Computed values

1. a-InGaZnO4, Zn atom (bonded to 4 O; 2.61 Å from the defect) at interstitial H (charge -1; as a hydroxyl; nearest metals Zn at 2.4 Å, Zn at 2.6 Å, In at 2.8 Å, In at 2.8 Å and In at 2.9 Å): HSE06 on r²SCAN geometries (remark: such values missed their lab check; a learned potential made the glass; it may ionize in a larger cell; metals trap two of the electrons, and in HSE06 such forms are almost never as stable as charge +1) nuclear quadrupole coupling constant C_Q of ⁶⁷Zn 21.1 MHz